crystal; space group; system; method; remark; result; observed
NbTiPb₂O₆; P4/mmm; point defect Zr_Ti, 1 in 4; HSE12s; -; density of states within about 0.4 eV of the Fermi level 0.255 states/eV per atom; -
Sc3Ni4Ge4; Immm; Si substituting for Ge (9-fold site), 1 in 12; r2SCAN+rVV10; -; density of states within about 0.4 eV of the Fermi level 0.507 states/eV per atom; -
Al₃Ir; P6₃/mmc; point defect Sb_Ir, 25% Sb; hybrid DFT (HSE06); -; density of states within about 0.4 eV of the Fermi level 0.204 states/eV per atom; -
SnAl₅CaBa₄; P-6m2; point defect Bi_Sn, 1 in 4; DFT (PBEsol); -; density of states within about 0.4 eV of the Fermi level 0.383 states/eV per atom; -
GaPtSc; P-6m2; neutral point defect Ga_Pt, 36-atom cell; DFT (PBEsol); -; density of states within about 0.4 eV of the Fermi level 0.560 states/eV per atom; -
V3WMn4; Pmmm; Re substituting for Mn (next to 6 Mn, 6 V and 2 W), 1 in 16; hybrid DFT (HSE06); -; density of states within about 0.4 eV of the Fermi level 0.364 states/eV per atom; -
Ti₈CN₄; P-4m2; point defect Nb_Ti (site 4 of 4), 1 in 16; vdW-DF-C09; -; density of states within about 0.4 eV of the Fermi level 0.542 states/eV per atom; -
AlCoFe₇Nb₃; P3m1; neutral point defect V_Fe (next to 1 Co and 5 Fe), 36-atom cell; hybrid DFT (HSE06); not the ground state; "density of states within about 0.4 eV of the Fermi level 0.469 states/eV per atom; spin polarisation near the Fermi level 13.78 %; net spin moment of the cell 52.59 μB; largest spin moment on one atom 3.111 μB"; -
cubic perovskite RuSrO₃; -; -; HISS; -; "density of states within about 0.4 eV of the Fermi level 0.162 states/eV per atom; spin polarisation near the Fermi level -99.75 %; elastic constant C11 355.1 GPa; elastic constant C12 155.7 GPa; elastic constant C44 -5.47 GPa; largest spin moment on one atom 1.284 μB"; RuSrO3 (perovskite, Pnma): ordered moment = 1.4 μB (for Ru, neutron diffraction)
AgPt₄La; F-43m; -; HISS; -; density of states within about 0.4 eV of the Fermi level 0.468 states/eV per atom; -
Pt₃MnSr₂Si₄; P-4m2; point defect Ga_Si (site 3 of 3), 6.25% Ga; DFT (r2SCAN); -; "density of states within about 0.4 eV of the Fermi level 0.438 states/eV per atom; spin polarisation near the Fermi level 1.86 %; net spin moment of the cell 13.26 μB; largest spin moment on one atom 3.587 μB"; -
W₃GeSi₅; Fmm2; point defect In_Si (next to 1 Ge, 4 Si and 5 W), 1 in 15; DFT (r2SCAN); -; density of states within about 0.4 eV of the Fermi level 0.194 states/eV per atom; -
Ru₃WGe₄; R3; neutral point defect V_W, 32-atom cell; DFT (r2SCAN); -; density of states within about 0.4 eV of the Fermi level 0.528 states/eV per atom; -
rutile RuO₂; -; point defect Co_Ru, 25% Co; DFT (r2SCAN); -; density of states within about 0.4 eV of the Fermi level 0.526 states/eV per atom; -
AgMg₂Ca₃; C2/m; -; r2SCAN+SOC; -; density of states within about 0.4 eV of the Fermi level 0.736 states/eV per atom; -
Ir₃S₈; R-3; point defect P_S (4-fold site), 1 in 24; optB88-vdW; -; density of states within about 0.4 eV of the Fermi level 0.149 states/eV per atom; -